First-principles data

At the r2SCAN+U level, Ni2CaO4 in I41/amd shows a hole effective mass in the ab plane of 2.5 m₀ and a hole effective mass along c of 0.74 m₀. According to r2SCAN+rVV10, Cr(C3H6O)2(SCN)2 in P-1 has a hole eff. mass (a direction) of 1.8 m₀. At the DFT (r2SCAN) level, IrCuCdH6 in C2 shows a hole eff. mass (a direction) of 0.25 m₀, a b-axis hole mass m_h,b of 0.86 m₀ and an out-of-plane hole effective mass (⊥ ab) of 12 m₀. According to DFT (r2SCAN), MgCu2F8 in P21/c has a b-axis hole mass m_h,b of 1.5 m₀ and a hole mass along an axis tilted 20° from [101] of 32 m₀.